DFT results

r²SCAN predicts that In4Pd2YSr [Amm2, #38] has a resistivity times mean free path along worst axis of 19.6 ×10⁻¹⁶ Ω m². r²SCAN gives InRhSc [Pnma, #62] an electrons per atom (filled shells, Sc 3d) of 1.7, a band centre from the Fermi level (filled shells, Sc 3d) of -2.19 eV, an electrons per atom (filled shells, Rh 4d) of 8.5, a band centre from the Fermi level (filled shells, Rh 4d) of -2.53 eV, an electrons per atom (filled shells, In 5s) of 1.1 and a band centre from the Fermi level (filled shells, In 5s) of -6.22 eV.